Na4CdO3 [#9]
functional: G₀W₀@HSE06
minimum direct G0W0 band gap (HSE06 starting point): 3.65 eV
E_g^dir − E_g (HSE06+G0W0): 0.00 eV